DFT results

Task: estimate the r²SCAN+rVV10 result for Tl2Ca(CO3)2 (R-3m).
Answer: DOS effective mass md* of the conduction band 5.5 m₀, NC (300 K) 3.2e+20 per cm³, energy difference between the first and second conduction bands 0.27 eV, effective hole mass 3.3 m₀, DOS effective mass m*_DOS (holes) 4.4 m₀ and NV (300 K) 2.3e+20 per cm³

Task: estimate the r²SCAN+rVV10 result for K2Tl2SnCl6 (C2/m).
Answer: DOS effective mass md* of the conduction band 0.78 m₀, NC (300 K) 1.7e+19 per cm³, energy difference between the first and second conduction bands 0.70 eV, effective hole mass 1.9 m₀, DOS effective mass m*_DOS (holes) 4.0 m₀ and NV (300 K) 2e+20 per cm³

Q: What does r²SCAN+rVV10 give for KAg5Cl8 (P-1)?
A: The DOS effective mass md* of the conduction band is 4.9 m₀, the NC (300 K) is 2.7e+20 per cm³, the energy of the next same-spin conduction band above the lowest conduction band is 3.08 eV, the effective hole mass is 2.4 m₀, the DOS effective mass m*_DOS (holes) is 7.0 m₀ and the NV (300 K) is 4.7e+20 per cm³.

Task: estimate the DFT (r2SCAN) result for K2Zn(SeO4)2·6H2O (P21/c).
Answer: DOS effective mass md* of the conduction band 0.60 m₀, NC (300 K) 1.2e+19 per cm³, energy difference between the first and second conduction bands 0.62 eV, effective hole mass 9.0 m₀, DOS effective mass m*_DOS (holes) 6.9 m₀ and NV (300 K) 4.6e+20 per cm³

Q: What does DFT (r2SCAN) give for LiCe3S6 (Cmc21)?
A: The DOS effective mass md* of the conduction band is 22 m₀, the NC (300 K) is 2.6e+21 per cm³, the energy of the next same-spin conduction band above the lowest conduction band is 0.10 eV, the DOS effective mass m*_DOS (holes) is 28 m₀, the NV (300 K) is 3.7e+21 per cm³ and the spacing between the uppermost valence band and the next one of like spin is 0.65 eV.

Task: estimate the r²SCAN+rVV10 result for Cs3ZnI5 (Pnma).
Answer: DOS effective mass md* of the conduction band 0.51 m₀, NC (300 K) 9.1e+18 per cm³, energy difference between the first and second conduction bands 0.17 eV, effective hole mass 3.0 m₀, DOS effective mass m*_DOS (holes) 2.9 m₀ and NV (300 K) 1.2e+20 per cm³

Q: What does DFT (r2SCAN) give for H-type La2Si2O7?
A: The DOS effective mass md* of the conduction band is 31 m₀, the NC (300 K) is 4.2e+21 per cm³, the energy difference between the first and second conduction bands is 0.00 eV, the effective hole mass is 12 m₀, the DOS effective mass m*_DOS (holes) is 10 m₀ and the NV (300 K) is 8e+20 per cm³.

Q: What does r²SCAN+rVV10 give for C12H18N2O3S (P-1)?
A: The DOS effective mass md* of the conduction band is 4.6 m₀, the NC (300 K) is 2.5e+20 per cm³, the energy difference between the first and second conduction bands is 0.08 eV, the effective hole mass is 6.5 m₀, the DOS effective mass m*_DOS (holes) is 4.8 m₀ and the NV (300 K) is 2.7e+20 per cm³.

Task: estimate the DFT (r2SCAN) result for elpasolite Cs2NaSmF6.
Answer: DOS effective mass md* of the conduction band 0.46 m₀, NC (300 K) 7.9e+18 per cm³, energy difference between the first and second conduction bands 0.71 eV, effective hole mass 14 m₀, DOS effective mass m*_DOS (holes) 40 m₀ and NV (300 K) 6.4e+21 per cm³

Q: What does r²SCAN+rVV10 give for Sr8AuBi5 (I-4)?
A: The DOS effective mass md* of the conduction band is 8.9 m₀, the NC (300 K) is 6.7e+20 per cm³, the energy difference between the first and second conduction bands is 0.10 eV, the effective hole mass is 1.0 m₀, the DOS effective mass m*_DOS (holes) is 2.5 m₀ and the NV (300 K) is 9.9e+19 per cm³.

Task: estimate the r²SCAN+U result for Ba2Ni3O8 (C2/m).
Answer: DOS effective mass md* of the conduction band 7.1 m₀, NC (300 K) 4.7e+20 per cm³, energy difference between the first and second conduction bands 0.05 eV, effective hole mass 3.7 m₀, DOS effective mass m*_DOS (holes) 6.3 m₀ and NV (300 K) 3.9e+20 per cm³

Q: What does r²SCAN+rVV10 give for C9H13ClO4 (P21)?
A: The DOS effective mass md* of the conduction band is 5.2 m₀, the NC (300 K) is 3e+20 per cm³, the energy difference between the first and second conduction bands is 0.01 eV, the effective hole mass is 31 m₀, the DOS effective mass m*_DOS (holes) is 23 m₀ and the NV (300 K) is 2.8e+21 per cm³.

Q: What does r²SCAN+rVV10 give for MnGaAlSe4 (I-4)?
A: The DOS effective mass md* of the conduction band is 0.99 m₀, the NC (300 K) is 2.5e+19 per cm³, the energy of the next same-spin conduction band above the lowest conduction band is 0.27 eV, the effective hole mass is 2.2 m₀, the DOS effective mass m*_DOS (holes) is 3.5 m₀ and the NV (300 K) is 1.6e+20 per cm³.

Q: What does r²SCAN+rVV10 give for Al7Se10 (R32)?
A: The DOS effective mass md* of the conduction band is 1.5 m₀, the NC (300 K) is 4.7e+19 per cm³, the energy difference between the first and second conduction bands is 0.17 eV, the effective hole mass is 5.2 m₀, the DOS effective mass m*_DOS (holes) is 10 m₀ and the NV (300 K) is 7.9e+20 per cm³.

Q: What does DFT (r2SCAN) give for AcNpO4 (C2/c)?
A: The DOS effective mass md* of the conduction band is 14 m₀, the NC (300 K) is 1.3e+21 per cm³, the energy of the next same-spin conduction band above the lowest conduction band is 0.00 eV, the separation between the spin-up and spin-down conduction band minima is 0.44 eV, the effective hole mass is 5.3 m₀ and the DOS effective mass m*_DOS (holes) is 5.8 m₀.

Task: estimate the DFT (r2SCAN) result for MgGa4O7 (C2/c).
Answer: DOS effective mass md* of the conduction band 0.33 m₀, NC (300 K) 4.8e+18 per cm³, energy difference between the first and second conduction bands 3.15 eV, effective hole mass 4.3 m₀, DOS effective mass m*_DOS (holes) 4.0 m₀ and NV (300 K) 2e+20 per cm³

Task: estimate the DFT (r2SCAN) result for Ba5Pu2O12 (P-1).
Answer: DOS effective mass md* of the conduction band 21 m₀, NC (300 K) 2.4e+21 per cm³, energy of the next same-spin conduction band above the lowest conduction band 0.00 eV, effective hole mass 5.7 m₀, DOS effective mass m*_DOS (holes) 11 m₀ and NV (300 K) 9.1e+20 per cm³

Q: What does r²SCAN+rVV10 give for C6H18AsCl2NSi2 (P-1)?
A: The DOS effective mass md* of the conduction band is 6.6 m₀, the NC (300 K) is 4.2e+20 per cm³, the energy difference between the first and second conduction bands is 0.20 eV, the effective hole mass is 6.5 m₀, the DOS effective mass m*_DOS (holes) is 7.0 m₀ and the NV (300 K) is 4.7e+20 per cm³.

Task: estimate the r²SCAN+rVV10 result for C11H14BrNO3S (P-1).
Answer: DOS effective mass md* of the conduction band 4.7 m₀, NC (300 K) 2.6e+20 per cm³, energy difference between the first and second conduction bands 0.17 eV, effective hole mass 6.0 m₀, DOS effective mass m*_DOS (holes) 6.1 m₀ and NV (300 K) 3.8e+20 per cm³

Task: estimate the DFT (r2SCAN) result for Ag4(SO4)Te (P213).
Answer: DOS effective mass md* of the conduction band 0.35 m₀, NC (300 K) 5.2e+18 per cm³, energy difference between the first and second conduction bands 1.53 eV, effective hole mass 5.2 m₀, DOS effective mass m*_DOS (holes) 14 m₀ and NV (300 K) 1.4e+21 per cm³

Q: What does DFT (r2SCAN) give for orthorhombic Tb2TiO5?
A: The DOS effective mass md* of the conduction band is 5.0 m₀, the NC (300 K) is 2.8e+20 per cm³, the energy difference between the first and second conduction bands is 0.00 eV, the effective hole mass is 2.2 m₀, the DOS effective mass m*_DOS (holes) is 6.9 m₀ and the NV (300 K) is 4.5e+20 per cm³.

Q: What does r²SCAN+U give for FeCrF6 (R-3)?
A: The DOS effective mass md* of the conduction band is 9.9 m₀, the NC (300 K) is 7.8e+20 per cm³, the energy of the next same-spin conduction band above the lowest conduction band is 0.00 eV, the separation between the spin-up and spin-down conduction band minima is 2.51 eV, the effective hole mass is 12 m₀ and the DOS effective mass m*_DOS (holes) is 18 m₀.

Q: What does r²SCAN+rVV10 give for ZnTiF6·6H2O (R-3)?
A: The DOS effective mass md* of the conduction band is 36 m₀, the NC (300 K) is 5.3e+21 per cm³, the energy difference between the first and second conduction bands is 0.01 eV, the effective hole mass is 9.3 m₀, the DOS effective mass m*_DOS (holes) is 17 m₀ and the NV (300 K) is 1.7e+21 per cm³.

Task: estimate the DFT (r2SCAN) result for Ba2PbSi2O6(SO4) (Pnma).
Answer: DOS effective mass md* of the conduction band 2.3 m₀, NC (300 K) 8.6e+19 per cm³, energy difference between the first and second conduction bands 0.00 eV, effective hole mass 3.4 m₀, DOS effective mass m*_DOS (holes) 6.5 m₀ and NV (300 K) 4.1e+20 per cm³

Q: What does r²SCAN+rVV10 give for C12H18N4O2 (C2/c)?
A: The DOS effective mass md* of the conduction band is 3.7 m₀, the NC (300 K) is 1.8e+20 per cm³, the energy difference between the first and second conduction bands is 0.10 eV, the effective hole mass is 9.0 m₀, the DOS effective mass m*_DOS (holes) is 10 m₀ and the NV (300 K) is 8.4e+20 per cm³.

Task: estimate the r²SCAN+U+rVV10 result for KTi2Br6 (C2/m).
Answer: DOS effective mass md* of the conduction band 3.3 m₀, NC (300 K) 1.5e+20 per cm³, energy of the next same-spin conduction band above the lowest conduction band 0.89 eV, separation between the spin-up and spin-down conduction band minima 1.70 eV, effective hole mass 4.1 m₀ and DOS effective mass m*_DOS (holes) 6.6 m₀

Task: estimate the DFT (r2SCAN) result for SrCuV2O7 (Pnma).
Answer: DOS effective mass md* of the conduction band 5.2 m₀, NC (300 K) 2.9e+20 per cm³, energy of the next same-spin conduction band above the lowest conduction band 0.00 eV, separation between the spin-up and spin-down conduction band minima 1.16 eV, effective hole mass 26 m₀ and DOS effective mass m*_DOS (holes) 16 m₀

Q: What does DFT (r2SCAN) give for YbBi2S4 (Pnma)?
A: The DOS effective mass md* of the conduction band is 3.7 m₀, the NC (300 K) is 1.8e+20 per cm³, the energy difference between the first and second conduction bands is 0.00 eV, the DOS effective mass m*_DOS (holes) is 35 m₀, the NV (300 K) is 5.3e+21 per cm³ and the splitting of the top two valence bands is 0.00 eV.

Q: What does r²SCAN+rVV10 give for Sr(H2PO4)2 (P1)?
A: The DOS effective mass md* of the conduction band is 0.50 m₀, the NC (300 K) is 9e+18 per cm³, the energy difference between the first and second conduction bands is 2.17 eV, the effective hole mass is 18 m₀, the DOS effective mass m*_DOS (holes) is 14 m₀ and the NV (300 K) is 1.3e+21 per cm³.

Task: estimate the DFT (r2SCAN) result for RbNaReH9 (Pnma).
Answer: DOS effective mass md* of the conduction band 5.8 m₀, NC (300 K) 3.5e+20 per cm³, energy difference between the first and second conduction bands 0.00 eV, effective hole mass 6.9 m₀, DOS effective mass m*_DOS (holes) 10 m₀ and NV (300 K) 8.1e+20 per cm³

Task: estimate the DFT (r2SCAN) result for Mg2V2O7 (C2/m).
Answer: DOS effective mass md* of the conduction band 8.9 m₀, NC (300 K) 6.7e+20 per cm³, energy difference between the first and second conduction bands 0.02 eV, effective hole mass 2.8 m₀, DOS effective mass m*_DOS (holes) 3.5 m₀ and NV (300 K) 1.6e+20 per cm³

Q: What does DFT (r2SCAN) give for BaMoO4 (Pnma)?
A: The DOS effective mass md* of the conduction band is 8.1 m₀, the NC (300 K) is 5.8e+20 per cm³, the energy difference between the first and second conduction bands is 0.00 eV, the effective hole mass is 4.0 m₀, the DOS effective mass m*_DOS (holes) is 5.0 m₀ and the NV (300 K) is 2.8e+20 per cm³.